Calculated properties

crystal & space group & functional & result \\
\hline
Cs2HfP2 & Ibam & r²SCAN+rVV10 & cell volume per atom 36.6 Å^3/atom \\
SrInCrO$_{4}$ & Pnma & DFT-r2SCAN & cell volume per atom 12.1 Å^3/atom \\
GeSO3F4 & C2 & DFT-r2SCAN & net spin moment 0.00 μB per atom \\
Se4IBr & P1 & rev-vdW-DF2 & heat of formation 0.00 eV atom⁻¹ \\